Simulation summary

According to BLYP, the (110) surface of Sc3TiIr4 (P4/mmm) (8.7 Å film) has a near-Fermi-level density of states (DOS, window half-width ≈ 0.2 eV) of 0.708 states/eV per atom.
According to r²SCAN+rVV10, Nb2Sn2TeS5Se2 (Cm) has a formation enthalpy of -0.72 eV per atom.
According to AM05, a neutral Cu interstitial in La₃MoO₆ (R3̄) (supercell size: 40 atoms) (remark: not the ground state) has a net spin magnetic moment per cell of 11 Bohr magnetons and a maximum spin magnetic moment on a single atom of 2.300 Bohr magnetons.
At the GGA-PBEsol level, La₂InGe (Amm2) (remark: without LO-TO splitting) shows a highest-frequency Γ mode without LO–TO splitting of 171 1/cm.
According to SevenNet-l3i5 (machine-learned potential), the (112̄0) face of PdTe (R3m) (slab thickness = 22.1 Å) has a surface formation energy of 0.28 J/m^2.
According to GGA-PBEsol, Zn₂Si₂PSbAs₂ (C2) has a D_calc of 4.627 g cm⁻³, an average nearest-neighbor distance of 2.351 Å, an a-axis lattice constant of 12.28 Å, a cell length b of 5.649 Å, a c of 5.653 Å and a lattice parameter β (conventional cell) of 116.4 deg.
At the r²SCAN+rVV10 level, Ag-site Mg in Ag₃VS₃Se (R3m) (1 out of 12) (remark: doubtful: it includes the strain energy of another functional's geometry) shows an energy of substitution of -2.32 eV.
According to MS0, a neutral Na vacancy in NaAcFeH6 (P3m1) (54-atom cell, from the pure elements) (remark: doubtful: it includes the strain energy of another functional's geometry) has a defect formation energy of 1.98 eV.
According to TASK, the (010) surface of Mg2Y3Au3In (Amm2) (6.5 Å film) has a near-Fermi-level density of states (DOS, window half-width ≈ 0.2 eV) of 0.919 states/eV per atom.
According to PBEsol+DMFT, a neutral vacancy on the In sublattice in Ni₆In₂N (Fm3̄m) (supercell size: 36 atoms) has a largest long-lived d-shell local moment in the paramagnetic state of 0.096 Bohr magnetons and a largest unscreened (instantaneous) d-shell local moment of 1.039 Bohr magnetons.
At the r2SCAN meta-GGA level, Se substituting for N (next to 1 C) in CuC2N3 (Cmcm) (1 in 24) shows a net spin magnetic moment per cell of 1 Bohr magnetons and a maximum spin magnetic moment on a single atom of 0.238 Bohr magnetons.
According to r2SCAN meta-GGA, neutral antisite S on the Hg sublattice in Cd₂HgS₃ (P6₃mc) (supercell size: 36 atoms) has a mean outward relaxation of the nearest neighbours around the defect of -0.055 Å and a maximum atomic displacement in the host lattice of 1.254 Å.